Compound; Space group; Case; Method; Remark; Result
bare Mo(110); -; "C atom (bonded to 2 H and 2 C; 3.4 Å above the adsorbate-free surface's top heavy atom; one of 3 alike) of intact adsorbed HexSH, coverage 0.89 per nm²"; r2SCAN+rVV10; at best metastable, as a reacted form is lower; "shortest C-H bond distance 1.10 Å; largest bonded C–H distance 1.11 Å; interatomic distance between bonded C atoms 1.52 Å"
sinoite (Si2N2O); -; V_{N}, lowest-energy configuration for each charge state; HSE06 hybrid DFT; not checked against measurements; "relaxation volume for q = +1, EF at the VBM -7.9 Å³; relaxation volume at charge +1, Fermi level at the bottom of the conduction band 1.4 Å³; rate of change of the formation energy with equibiaxial tensile strain in (001), charge +1, Fermi level at the top of the valence band 107 meV/%; dE_f/dε (uniaxial stress ∥ [100], tensile ε > 0, q = +1, EF = E_VBM) 41 meV/%"
dehydrated a-SiO2 (strained, exposed Si sites, 1.4 free OH nm⁻²); -; "C atom (in C2H5O; bonded to 3 H and C) of reacted Si(OEt)4 (split into C6H15O3Si (on O) and C2H5O (on Si)), surface concentration Γ = 0.69 nm⁻²"; HSE06 ΔSCF on r2SCAN+rVV10 geometries; "not checked against measurements; one small patch, and a learned potential made the glass; the surface is metastable, as it has a lower form; other products may be lower"; core-level C 1s binding-energy shift (relative to C bonded to 3 H and C in gaseous Si(OEt)4) 0.20 eV
monoclinic HfO2; P21/c; (C_{O} + Lu_{Hf}) complex, charge +3, at a 3-fold site of O, C1 symmetry, local vibrational mode: the highest of 3; r2SCAN meta-GGA; the structure may be metastable in r2SCAN; "fraction of the mode's kinetic energy localized on the defect's C atom 0.63; normalized kinetic energy distribution (KED) weight in the mode for a neighboring O atom 1.31 Å away from the defect's C 0.29; normalized kinetic energy distribution (KED) weight in the mode for a neighboring O atom 1.33 Å away from the defect's C 0.07"